Simulation summary

r²SCAN gives RbInP [C2/m] an enthalpy of formation of -0.5 eV/atom.